First-principles data

With r2SCAN, we obtain for monoclinic Zr2Ta2O9 (space group P2/m, no. 10) an atomic volume of 14.1 Å³/atom. Calculations on tetragonal ZrWGe (space group P4/nmm, no. 129) with r2SCAN yield an atomic volume of 17.7 Å³/atom. With r2SCAN+rVV10, we obtain for TaNbSiTe4 (space group P21/c) a lattice thermal conductivity along the most conductive direction at room temperature (dispersion-corrected r2SCAN) of 18.4 W/(m·K). With r2SCAN, we obtain for cubic LiPd3H4 (space group Pm-3m, no. 221) a formation enthalpy of -0.22 eV atom⁻¹. Calculations on orthorhombic Cs3ZrTeI5 (space group Cmmm, no. 65) with r2SCAN+rVV10 yield a formation enthalpy of -1.47 eV atom⁻¹. With r2SCAN, we obtain for half-Heusler MgAuSn (space group F-43m) an electrical resistivity of a square nanowire 8 nm wide at room temperature (r2SCAN) of 19.9 μΩ-cm. With PBEsol, we obtain for rhombohedral NbN(01-18) surface (space group R-3m, no. 166) a surface energy of 2.03 J/m². Calculations on orthorhombic NaLaPt2O6 (space group Pmn2_1, no. 31) with r2SCAN yield a computed smallest valence-to-conduction band separation at the same k-point of 0.85 eV. With r2SCAN, we obtain for monoclinic TlPO3 (space group P2_1/c, no. 14) a computed smallest valence-to-conduction band separation at the same k-point of 4.51 eV. With r2SCAN, we obtain for tetragonal ZnScSe (space group P4/nmm, no. 129) a reflectivity difference ΔR between polarisations at λ = 633 nm of 19 points, an imaginary part of the interband dielectric function averaged over 800–2500 nm of 24.7, a spectrally averaged (700–1350 nm) volume-normalised absorption of a small nanosphere in water of 9.4 μm² per μm³ and a spectrally averaged (400–700 nm) volume-normalised absorption of a small nanosphere in water of 19.9 μm² per μm³. Calculations on rhombohedral BiRhO3 (space group R3c, no. 161) (temperature: 300) with r2SCAN yield a c-axis phonon thermal conductivity κph at room temperature (Boltzmann transport equation, r²SCAN meta-GGA) of 10.32 W/(m·K). With HSE06, we obtain for orthorhombic ScAsO4 (space group Cmmm, no. 65) a computed Eg of 2.71 eV. With r2SCAN, we obtain for monoclinic BeSnSiO5 (space group P2_1/m, no. 11) a magnetic moment of 0.00 Bohr magnetons per atom. With r2SCAN, we obtain for orthorhombic Ca3Pt2Ga2 (space group Pbcm, no. 57) a formation enthalpy of -0.94 eV atom⁻¹. Calculations on orthorhombic NdCrB4(131) surface (space group Cmmm, no. 65) with r2SCAN yield a surface energy of 2.22 J/m². With at 0 K, r2SCAN+rVV10, we obtain for monoclinic LiAsSeS (space group Cc, no. 9) a maximum clamped Pockels coefficient r^S of 19.38 pm/V, a highest clamped EO figure of merit n³r of 493.9 pm/V and a n³r^S/ε in the optimum orientation (ε ∥ applied field) of 34.22 pm/V.